Cu5Co6Ru (Pm, monoclinic), neutral V_Cu defect (next to 4 Co and 8 Cu), cell size N_atoms = 48 by PBEsol → electronic density of states near the Fermi level (within about 0.4 eV) 1.022 states/eV per atom, DOS spin polarization near EF -46.84 %, cell spin magnetic moment 38.91 μB, largest local spin magnetic moment μ_spin 1.706 μB
LiCl (lithium chloride) (P42/mnm, tetragonal) by HSE06 → theoretical direct gap Eg,dir 7.284 eV [observed: LiCl (rock-salt, Fm-3m): band gap = 9.5 eV (approximate)]
Sc3CP (Cmcm, orthorhombic) by r2SCAN+D3(BJ) → theoretical band gap Eg 0.00 eV
gamma-GaSe (R3m), Co substituting for Se (site 2 of 2), 1 in 14 by LDA → cell spin magnetic moment 0.945 μB, largest local spin magnetic moment μ_spin 1.022 μB
Ca5As4P4 (C2/m, monoclinic), (010)-oriented surface, 12.1 Å thick layer by LDA → E_vac − E_CBM 2.73 eV
Nb3TiC2As2 (P3m1, trigonal), Ag_Ti defect, 1-in-4 replacement by WC → electronic density of states near the Fermi level (within about 0.4 eV) 0.340 states/eV per atom
rhombohedral diarsenic tritelluride by rev-vdW-DF2 → theoretical electronic gap between occupied and empty levels 0.070 eV
AlCrGa2O6 (R3, rhombohedral) by DD-RSH-CAM → theoretical band gap Eg 6.71 eV
MgMnSn (P4/nmm), Zn substituting for Mg, 1 in 8 by LDA → electronic density of states near the Fermi level (within about 0.4 eV) 0.617 states/eV per atom, DOS spin polarization near EF -33.00 %, cell spin magnetic moment 28 μB, largest local spin magnetic moment μ_spin 3.823 μB
BiCa2Sb (R3m, rhombohedral), (11-20)-oriented surface, 9.8 Å thick layer by HSE06 → E_vac − E_CBM 3.82 eV
Hg3Pb3SeTeS4 (Cm, monoclinic) by LDA → theoretical band gap Eg 0.63 eV
CrZrVHfN4 (Pmm2, orthorhombic) by r²SCAN → magnetic moment per atom 0.59 μB per atom